low-density amorphous InGaZnO4 (5.53 g/cm³), O atom (bonded to 1 In, 1 Ga and 1 Zn; 3.45 Å from the defect) at interstitial H (charge -1; as a hydroxyl; nearest metals In at 2.5 Å, Ga at 2.5 Å, Ga at 2.6 Å, Zn at 2.6 Å and In at 3.1 Å) by HSE06 on r2SCAN geometries (remark: such values missed their lab check; a learned potential made the glass; metals trap two of the electrons, and in HSE06 such forms are almost never as stable as charge +1; includes a lasting rearrangement of the glass) -> ¹⁷O QCC (C_Q) 4.49 MHz